Calculated properties

r2SCAN+rVV10 gives a substrate-free ZrO2 film with a thickness of 6 cation layers, cut parallel to the (001) plane of the polar Pca21 crystal (polar axis c, 1×2 cell, with 2 × (OH⁻ added on the positive face and H⁺ added on the negative face), doped with 1 La for Zr and 1 interstitial H per 53 Å² cell, dopants in the outermost cation layer at the polarization's negative face) (remark: not checked against measurements) a mean effective coordination number of La of 5.0, a mean bond length of La of 2.381 Å, a mean Bader charge of La of 2.19 e, a shortest distance from La to H of 3.40 Å and a mean change in the bond vectors far from the dopants of 0.01 Å.